Compound; Space group; Functional; Result
ErCdGa; No. 189; r2SCAN meta-GGA; "average Bader charge of Er 1.49 e; average Bader charge of Cd -0.39 e; average Bader charge of Ga -1.10 e"
Rb3VBr6; P21/c; r2SCAN+U+rVV10; "average Bader charge of Rb 0.85 e; average Bader charge of V 1.67 e; average Bader charge of Br -0.70 e"
Cu3Au13; No. 38; r2SCAN meta-GGA; "average Bader charge of Cu 0.41 e; average Bader charge of Au -0.09 e"
La5In4Ge; No. 123; r2SCAN meta-GGA; "average Bader charge of La 1.21 e; average Bader charge of In -1.13 e; average Bader charge of Ge -1.50 e"
PdPt2B2; No. 9; r2SCAN meta-GGA; "average Bader charge of Pd -0.01 e; average Bader charge of Pt -0.32 e; average Bader charge of B 0.32 e"
Sr2Au7Ga; No. 115; r2SCAN meta-GGA; "average Bader charge of Sr 1.49 e; average Bader charge of Au -0.50 e; average Bader charge of Ga 0.51 e"
MnRuIrGe; No. 216; r2SCAN meta-GGA; "average Bader charge of Mn 0.90 e; average Bader charge of Ru -0.38 e; average Bader charge of Ir -0.99 e; average Bader charge of Ge 0.46 e"
CrNiAs; No. 189; r2SCAN meta-GGA; "average Bader charge of Cr 0.96 e; average Bader charge of Ni -0.09 e; average Bader charge of As -0.87 e"
VW4Mo; No. 164; r2SCAN meta-GGA; "average Bader charge of V 0.87 e; average Bader charge of W -0.22 e; average Bader charge of Mo 0.02 e"
HoScO3; No. 62; r2SCAN meta-GGA; "average Bader charge of Ho 2.17 e; average Bader charge of Sc 2.08 e; average Bader charge of O -1.42 e"
IrAl6Si2; No. 189; r2SCAN meta-GGA; "average Bader charge of Ir -5.00 e; average Bader charge of Al 1.69 e; average Bader charge of Si -2.56 e"
Li5Mn3Cr2O10; P-1; r2SCAN+U; "average Bader charge of Li 0.90 e; average Bader charge of Mn 1.78 e; average Bader charge of Cr 1.82 e; average Bader charge of O -1.35 e"
C8H16Au2N8Pt; P-1; r2SCAN+rVV10; "average Bader charge of Pt 0.71 e; average Bader charge of Au 0.30 e; average Bader charge of C 0.58 e; average Bader charge of N -1.25 e; average Bader charge of H 0.26 e"
Heusler ScCo2Sn; -; r2SCAN meta-GGA; "average Bader charge of Sc 1.46 e; average Bader charge of Co -0.62 e; average Bader charge of Sn -0.22 e"
K3La2AcS6; No. 12; r2SCAN+rVV10; "average Bader charge of K 0.81 e; average Bader charge of La 1.93 e; average Bader charge of Ac 2.06 e; average Bader charge of S -1.39 e"
Ba2AuZrTe5; No. 36; r2SCAN+rVV10; "average Bader charge of Ba 1.38 e; average Bader charge of Au -0.42 e; average Bader charge of Zr 1.81 e; average Bader charge of Te -0.83 e"